According to DFT-HSE06, a defect pair of O-site C and Hf-site La in baddeleyite-type hafnium dioxide (charge +2, spin 1/2, on the O site with 3 Hf at a mean 2.08 Å, about C1 symmetry, nucleus: O with 1 C at 1.40 Å and 3 Hf at 2.22 to 2.39 Å, 1.4 Å from the atom with the most spin) has an isotropic ¹⁷O HFCC of -17.7 MHz, a ¹⁷O dipolar hyperfine coupling T (A∥ = a_iso + 2T) of -18.7 MHz, a CQ(¹⁷O) of -6.79 MHz, an electric field gradient asymmetry parameter of 0.43, an atomic spin population (Voronoi partitioning) of 0.104 electrons and a net s-electron spin within the atom's projector augmented-wave sphere of 0.002 electrons.